C5 Mo1 Nb1 W3 [P3m1], neutral missing C atom (site 3 of 5), 40-atom host supercell, chemical potentials taken from the elemental phases by PET-MAD-S 1.6 (machine-learned potential) => E_f 2.4 eV
Ag1 Hf1 Pd14 [P4/mmm], neutral Hf-on-Pd antisite (site 2 of 5), 32-atom host supercell, chemical potentials taken from the elemental phases by r²SCAN+SOC (remark: doubtful: it includes the strain energy of another functional's geometry) => E_f -3.2 eV
C3 Si7 [I-4m2], neutral missing Si atom (site 2 of 4), C-rich limit, 50-atom supercell by LDA (remark: doubtful: it includes the strain energy of another functional's geometry) => E_f -2.8 eV
Al2 Mg2 Se3 Te2 [P-3m1], neutral missing Te atom, 63-atom host supercell, chemical potentials taken from the elemental phases by r²SCAN+D3(BJ) => E_f 3.2 eV
BaCuSn [P-6m2], neutral Ba vacancy, 24-atom cell, from the pure elements by r2SCAN => E_f 3.7 eV
Co1 Pt1 Zn2 [P4/mmm], neutral missing Co atom, 32-atom host supercell, chemical potentials taken from the elemental phases by MACE-MPA-0 (machine-learned potential) => E_f 0.2 eV
Al1 Ba2 P1 Pt6 [R-3m], neutral Al-on-Pt antisite, 30-atom host supercell, chemical potentials taken from the elemental phases by r2SCAN => E_f 0.5 eV
Al7 As7 In1 P1 [Cm], neutral P-on-As antisite (site 4 of 5), 32-atom host supercell, chemical potentials taken from the elemental phases by PET-MAD-S 1.6+D3(BJ) (machine-learned potential) => E_f -0.1 eV
Mo3 Ti1 [Cmmm], neutral missing Ti atom, Mo-rich limit, 36-atom supercell by HSE06 (remark: doubtful: it includes the strain energy of another functional's geometry) => E_f 3.0 eV
Ta5GaB2 [Fmmm], neutral Ga-on-Ta antisite (3-fold site), 32-atom cell, from the pure elements by LDA (remark: doubtful: it includes the strain energy of another functional's geometry) => E_f 2.3 eV
Hf1 Pd6 Sc1 [P63/mmc], neutral missing Pd atom (site 1 of 2), 32-atom host supercell, chemical potentials taken from the elemental phases by PET-OMat-S (machine-learned potential) => E_f 1.9 eV
NbRu2Pt [P4/mmm], neutral Pt vacancy, 32-atom cell, from the pure elements by r²SCAN+SOC (remark: doubtful: it includes the strain energy of another functional's geometry) => E_f 3.9 eV
Al7 Ga1 N8 [Fmm2], neutral missing Al atom (site 2 of 4), 48-atom host supercell, chemical potentials taken from the elemental phases by PBEsol (remark: doubtful) => E_f 8.1 eV
Mo3 S7 Te1 Zr1 [P3m1], neutral missing S atom (site 6 of 7), 36-atom host supercell, chemical potentials taken from the elemental phases by r²SCAN+D3(BJ) => E_f 3.6 eV
Fr1 Li1 Po1 [P4/nmm], neutral H at an interstitial site, 24-atom host supercell, chemical potentials taken from the elemental phases by optB86b-vdW (remark: doubtful: it includes the strain energy of another functional's geometry) => E_f 1.8 eV
Bi10Te3 [R-3m], neutral Bi vacancy (site 2 of 5), 52-atom cell, Bi-rich by PET-OMat-S (machine-learned potential) (remark: doubtful: it includes the strain energy of another functional's geometry) => E_f 1.2 eV
Ge1 Ni3 [P63/mmc], neutral Ni-on-Ge antisite, Ni-rich limit, 24-atom supercell by TM (remark: doubtful: it includes the strain energy of another functional's geometry) => E_f 0.4 eV
C1 Se1 Y2 [P63/mmc], neutral missing C atom, 32-atom host supercell, chemical potentials taken from the elemental phases by LDA (remark: doubtful: it includes the strain energy of another functional's geometry) => E_f 0.8 eV
CrAlF6 [R-3], neutral Al vacancy, 32-atom cell, from the pure elements by HSE06 (remark: doubtful: it includes the strain energy of another functional's geometry) => E_f 14.3 eV
La2PbI2 [P-3m1], neutral Pb vacancy, 35-atom cell, from the pure elements by r²SCAN+D3(BJ) (remark: doubtful) => E_f 3.1 eV
Ag1 Se3 Sr1 Y1 [C2/m], neutral Se interstitial, 36-atom host supercell, chemical potentials taken from the elemental phases by PET-MAD-S 1.6 (machine-learned potential) => E_f 0.4 eV
S1 Te2 Zn3 [P63mc], neutral missing S atom, 36-atom host supercell, chemical potentials taken from the elemental phases by PET-OMat-S (machine-learned potential) => E_f 2.8 eV
In3 Ir2 Mg3 Pt1 [P-62m], neutral missing Mg atom, 27-atom host supercell, chemical potentials taken from the elemental phases by OFR2 (remark: doubtful: it includes the strain energy of another functional's geometry) => E_f 1.6 eV
Ga3 N2 P1 [I-4m2], neutral missing Ga atom (next to 4 N), 30-atom host supercell, chemical potentials taken from the elemental phases by r2SCAN => E_f 5.2 eV
CaZn2AlSi [I-4m2], neutral Ca vacancy, 25-atom cell, from the pure elements by r2SCAN => E_f 2.9 eV
Au1 Ca1 Cu1 Ge2 [I-4m2], neutral missing Au atom, 25-atom host supercell, chemical potentials taken from the elemental phases by HSE06 (remark: doubtful: it includes the strain energy of another functional's geometry) => E_f 1.1 eV
Cd2Zn4S3Se3 [Pm], neutral Cd vacancy (site 2 of 2), 24-atom cell, from the pure elements by SevenNet-l3i5 (machine-learned potential) => E_f 3.0 eV
Be2 Cd2 S7 Zn3 [Cm], neutral Zn-on-Be antisite (site 1 of 2), 42-atom host supercell, chemical potentials taken from the elemental phases by PBEsol => E_f 0.4 eV
Ga5 In1 Se5 Te1, neutral missing Ga atom (site 4 of 5) in a sheet, 36-atom host supercell, chemical potentials taken from the elemental phases by PBEsol => E_f 3.1 eV
In1 Zr7 [Fm-3m], neutral Zr-on-In antisite, In-rich limit, 32-atom supercell by HSE06 (remark: doubtful: it includes the strain energy of another functional's geometry) => E_f 1.0 eV
SnSi7C2 [Cm], neutral Si vacancy (site 2 of 7), 30-atom cell, from the pure elements by PBEsol => E_f 1.9 eV
Ga1 Nb1 Pt6 [P4/mmm], neutral Pt-on-Ga antisite, 32-atom host supercell, chemical potentials taken from the elemental phases by r2SCAN => E_f 1.7 eV